First-principles data

1. Al3Sc(111) slab with one Zr atom substituted at the Al site 4.9 Å below its Al/Sc-terminated surface: rev-vdW-DF2 Δz of Zr from the topmost clean-surface atoms (positive outward) -4.82 angstrom, off-site relaxation distance of zirconium 0.11 angstrom, nearest-neighbor Zr–Al distance 2.90 angstrom, nearest-neighbor Zr–Sc distance 2.97 angstrom, atoms-in-molecules (AIM) charge of zirconium 0.41 e, maximum host-atom displacement Δr_max 0.20 angstrom
2. Zr_Co defect 3.8 Å beneath the Si-terminated (111) surface of CoSi2, Zr relaxes off the site: rev-vdW-DF2 (remark: a host atom moved far off its site) Δz of Zr from the topmost clean-surface atoms (positive outward) -2.92 angstrom, off-site relaxation distance of zirconium 0.86 angstrom, nearest-neighbor Zr–Si distance 2.55 angstrom, atoms-in-molecules (AIM) charge of zirconium 1.23 e, maximum host-atom displacement Δr_max 1.24 angstrom
3. Zr in place of one Al atom in the top plane of the Al-terminated θ-CuAl2(001) surface: rev-vdW-DF2 Δz of Zr from the topmost clean-surface atoms (positive outward) 0.04 angstrom, off-site relaxation distance of zirconium 0.73 angstrom, nearest-neighbor Zr–Cu distance 2.79 angstrom, nearest-neighbor Zr–Al distance 2.81 angstrom, atoms-in-molecules (AIM) charge of zirconium 0.92 e, maximum host-atom displacement Δr_max 1.05 angstrom
4. NiSi(111) slab with one Zr atom substituted at the Ni site 0.3 Å below its Ni/Si-terminated surface, axes b < a < c, Zr relaxes off the site: rev-vdW-DF2 (remark: a host atom moved far off its site) Δz of Zr from the topmost clean-surface atoms (positive outward) -0.32 angstrom, off-site relaxation distance of zirconium 1.08 angstrom, nearest-neighbor Zr–Si distance 2.53 angstrom, nearest-neighbor Zr–Ni distance 3.04 angstrom, atoms-in-molecules (AIM) charge of zirconium 1.34 e, maximum host-atom displacement Δr_max 1.42 angstrom
5. single Zr_Si defect 0.5 Å beneath the Si-terminated t-MoSi2(112) surface, Zr relaxes off the site: rev-vdW-DF2 Δz of Zr from the topmost clean-surface atoms (positive outward) 0.50 angstrom, off-site relaxation distance of zirconium 1.55 angstrom, nearest-neighbor Zr–Si distance 2.58 angstrom, nearest-neighbor Zr–Mo distance 2.83 angstrom, atoms-in-molecules (AIM) charge of zirconium 1.19 e, maximum host-atom displacement Δr_max 1.07 angstrom
6. Al/Ni-terminated NiAl(110) with one Ni atom 4.2 Å below the surface replaced by Zr: rev-vdW-DF2 Δz of Zr from the topmost clean-surface atoms (positive outward) -3.97 angstrom, off-site relaxation distance of zirconium 0.18 angstrom, nearest-neighbor Zr–Al distance 2.66 angstrom, nearest-neighbor Zr–Ni distance 2.74 angstrom, atoms-in-molecules (AIM) charge of zirconium 0.70 e, maximum host-atom displacement Δr_max 0.39 angstrom